Computed values

r2SCAN+rVV10 predicts that HgRh2Y [P4/mmm, no. 123] has an E_form of -0.59 eV atom⁻¹. r²SCAN predicts that IrPt2O6 [Pnnm, no. 58] has an E_form of -0.71 eV atom⁻¹. r²SCAN predicts that MnTi6Ge [Cmc21, no. 36] has an E_form of -0.20 eV atom⁻¹. r2SCAN+rVV10 gives YLiTeS [R3m, no. 160] an E_form of -1.79 eV atom⁻¹. r2SCAN+rVV10 predicts that Sn3O2 [C2221] has an E_form of -1.13 eV atom⁻¹. r²SCAN gives Ti2ReIr [Fm-3m] an E_form of -0.84 eV atom⁻¹. r2SCAN+rVV10 gives GeBPO5 [P21/c] an E_form of -2.18 eV atom⁻¹. r2SCAN+U predicts that V2RuO5 [Cc, no. 9] has an E_form of -2.03 eV atom⁻¹. r2SCAN+U gives OsRuTiO6 [P42nm, no. 102] an E_form of -1.89 eV atom⁻¹. r²SCAN predicts that Pd7In5 [Immm] has an E_form of -0.55 eV atom⁻¹. r2SCAN+U predicts that Mo2O3 [P6322, no. 182] has an E_form of -1.82 eV atom⁻¹. r²SCAN gives Ni8Sr3B8 [C2/m, no. 12] an E_form of -0.30 eV atom⁻¹. r²SCAN gives K3SrF5 [P4/nmm] an E_form of -3.33 eV atom⁻¹. r2SCAN+rVV10 gives AlPO4 [I-4] an E_form of -2.84 eV atom⁻¹. Experiment gives AlPO4 (phase not stated) a formation enthalpy of -1733.8 kJ/mol (single crystal, 298 K). r²SCAN gives Cr2La2B3 [C2/m, no. 12] an E_form of -0.16 eV atom⁻¹. r2SCAN+U gives TiW2O6 [P3m1] an E_form of -2.28 eV atom⁻¹. r²SCAN gives BaGe2NbN5 [P212121, no. 19] an E_form of -0.68 eV atom⁻¹. r2SCAN+U gives VCu2O5 [Pnnm, no. 58] an E_form of -1.34 eV atom⁻¹. r2SCAN+rVV10 gives Bi2GaSnTe6 [R-3m] an E_form of -0.18 eV atom⁻¹. r²SCAN gives AlZnCo6 [P4/mmm, no. 123] an E_form of -0.10 eV atom⁻¹. r2SCAN+rVV10 predicts that Zn3NiTe5 [P1] has an E_form of -0.39 eV atom⁻¹. r2SCAN+rVV10 predicts that BiSc3O6 [R-3m] has an E_form of -3.00 eV atom⁻¹. vdW-DF-cx predicts that Tl4Sb4TeS7 [R3m] has an E_form of -0.33 eV atom⁻¹. r²SCAN predicts that AlNi4MnMg2 [I4/mmm, no. 139] has an E_form of -0.28 eV atom⁻¹.